We ran a fit to the RPA's screening (on r²SCAN's bands) on Zn2BeSe3 in No. 36 and found that its range-separation parameter μ is 1.24 Å⁻¹.